DFT results

substitutional N on an O site near the amorphous Al$_2$O$_3$/amorphous InGaZnO$_4$ interface (mixed Ga/In/Zn coordination (1/2/1), 2.7 Å inside a-InGaZnO$_4$ from interface 2) was studied in HISS (remark: one site in one model; a metastable level in HSE06; the glass itself may hold the carrier; includes a wider rearrangement of the stack; the same calculation in HSE06 missed its lab check), where its transition level above valence band of amorphous InGaZnO4 (+2/+1) equals 2.70 eV and its transition level above valence band of amorphous InGaZnO4 (+1/0) equals 3.35 eV.
Within HISS, C_O + H near the interface of amorphous SiO$_2$ on amorphous InGaZnO$_4$ (d$_{int}$ = 2.2 Å (in a-InGaZnO$_4$, from interface #2)) (remark: one site in one model; a metastable level in HSE06; the glass itself may hold the carrier; the same calculation in HSE06 missed its lab check) is found to have a transition level above valence band of amorphous InGaZnO4 (0/-1) of 2.84 eV.